Simulation summary

formula  symmetry  case  method  remark  γ_eng at τ_peak [%]
Sn  I41/amd  white-tin-type structure, in shear on (010) along [001], other stresses relaxed  DFT (PBEsol)  not checked against measurements; so low a stress is rough, and there may be a later peak; the functionals may not fail in the same way; the crystal gives way abruptly  7.4
nickel monogermanide (NiGe)  Pnma  MnP-type phase, lattice parameters b < a < c, shear deformation in the (010)[100] system with relaxation of the other stresses  RPBE  not checked against measurements  17.5
zirconium(III) nitride (ZrN)  Fm-3m  sheared along [1-10] on (111), cell otherwise free to relax  DFT (r2SCAN)  not checked against measurements  24.5
CoFe  Pm-3m  in shear on (110) along [1-11], other stresses relaxed  RPBE  not checked against measurements  17.5
tungsten monocarbide (WC)  P-6m2  WC structure, sheared on the (11-22) plane in the [-1-123] direction, all other stresses zero  DFT (PBEsol)  not checked against measurements  28
elemental ruthenium (Ru)  P6_3/mmc  sheared along [2-1-10] on (0001), cell otherwise free to relax  RPBE  not checked against measurements; in r2SCAN an instability sets in before the peak  15.8
WS2  P63/mmc  2H polytype, in shear on (0001) along [2-1-10], other stresses relaxed  optB88-vdW  not checked against measurements  6.5
platinum dialuminide (PtAl2)  Fm-3m  CaF2-type, under pure shear stress on (111) along [-1-12]  DFT (r2SCAN)  not checked against measurements; in r2SCAN an instability sets in before the peak  11.8